PBE0@PBE gives Ge2HfMgO5 (space group P3m1) a calculated minimum direct energy gap of 3.300 eV.

hybrid DFT (HSE06) gives a two-dimensional (2D) nanosheet of CoNbS4 (+1% uniaxial strain along a shortest lattice vector) (remark: doubtful: the step to a band edge, which was taken from another method's bands, may not hold here) a calculated minimum direct energy gap of 1.163 eV.

LDA+U predicts that AsBiO4 (space group Cmcm) has a calculated minimum direct energy gap of 2.080 eV.

DFT (PBEsol) gives β-Si3N4 (space group P63/m) (started as P63) a calculated minimum direct energy gap of 4.308 eV. Measurements on Si3N4 (c (cubic), Fd-3m) find a band gap of 4.8 eV.

HSEsol gives BaO6SnTi2 (space group P4/mmm) a calculated minimum direct energy gap of 2.526 eV.

DFT (r2SCAN) gives ordered Si0.5Ge0.5 (space group Ama2) (+1% uniaxial strain along [010]) a calculated minimum direct energy gap of 0.674 eV.

DFT (PBE) gives GeSi2O6 (space group C2) (-0.75% biaxial strain in the (001) plane) a calculated minimum direct energy gap of 4.762 eV.

GW (G0W0@PBEsol) predicts that ordered Si0.125Ge0.875 (space group P-43m) has a calculated minimum direct energy gap of 0.917 eV.